formula & method & remark & activation energy including any defect formation [eV] \\
\hline
B diffusion in bulk Ru & r2SCAN & this method missed its lab check & 1.75 \\